{"compound": "amorphous Ga2O3 (a-Ga2O3)", "system": "O atom (bonded to 3 Ga at 1.81 to 2.04 Å), quenched structure 2, no defects", "method": "r²SCAN with semicore states", "remark": "such values missed their lab check; a learned potential made the glass", "¹⁷O quadrupole coupling C_Q (eQV_zz/h) [MHz]": 5.00}
{"compound": "InGaZnO4 (amorphous, quench rate = 270 K/ps)", "system": "O atom (bonded to 2 In and 2 Zn at 1.98 to 2.27 Å), quenched structure 5, no defects", "method": "r²SCAN with semicore states", "remark": "such values missed their lab check; a learned potential made the glass; the sign means little, as η is near 1", "¹⁷O quadrupole coupling C_Q (eQV_zz/h) [MHz]": -1.19}
{"compound": "amorphous In-Ga-O with In:Ga = 1:2", "system": "O atom (neighbours Ga at 1.81 Å (which has 4 O), Ga at 1.89 Å (6 O), In at 2.03 Å (5 O); 2.52 Å from the defect) at an O vacancy (charge 0; the missing O was bonded to 2 In and 2 Ga; nearest metals Ga at 1.8 Å, In at 1.8 Å, Ga at 2.2 Å, In at 2.8 Å and Ga at 3.5 Å)", "method": "LAK on r²SCAN geometries", "remark": "such values missed their lab check; a learned potential made the glass; includes a lasting rearrangement of the glass", "¹⁷O quadrupole coupling C_Q (eQV_zz/h) [MHz]": 4.90, "asymmetry parameter η of the electric field gradient tensor": 0.10}
{"compound": "In-Ga-Zn oxide (amorphous, 1:1:2 metal atomic ratio)", "system": "O atom (bonded to 1 Ga and 3 Zn at 1.83 to 2.00 Å), quenched structure 3, no defects", "method": "r²SCAN with semicore states", "remark": "such values missed their lab check; a learned potential made the glass", "¹⁷O quadrupole coupling C_Q (eQV_zz/h) [MHz]": 3.28}